ordered Hf0.5Zr0.5O2 (space group Pc, monoclinic), complex formed by O-site N and O-site N, polar orthorhombic phase, Hf and Zr in alternate (001) planes, charge +1, spin 1/2, on the O site with 1 Hf and 2 Zr at a mean 2.11 Å and the O site with 1 Hf and 2 Zr at a mean 2.11 Å, about C1 symmetry; hybrid DFT (HSE06); total spin population on the Hf atoms 0.04 electrons; total spin population on the N atoms 0.84 electrons; total spin population on the O atoms 0.07 electrons; total spin population on the Zr atoms 0.04 electrons
HfSiO4 (space group I41/amd), Ni on Hf's site, charge 0, spin 1, about C1 symmetry; DD-PBE0 on HSE06 geometries; total spin population on the Hf atoms 0.00 electrons; total spin population on the Ni atoms 1.79 electrons; total spin population on the O atoms 0.20 electrons; total spin population on the Si atoms 0.01 electrons
baddeleyite-type HfO2, Hf-site vanadium, charge +2, spin 1/2, about C1 symmetry; DD-PBE0 on HSE06 geometries (remark: a lower, rearranged state exists); total spin population on the Hf atoms -0.03 electrons; total spin population on the O atoms 1.05 electrons; total spin population on the V atoms -0.02 electrons
hexagonal La2O3 (space group P-3m1, trigonal), complex formed by La-site Hf and La-site Y, charge 0, spin 1/2, about C1 symmetry; hybrid DFT (HSE06); total spin population on the Hf atoms 0.00 electrons; total spin population on the La atoms 0.48 electrons; total spin population on the O atoms 0.45 electrons; total spin population on the Y atoms 0.07 electrons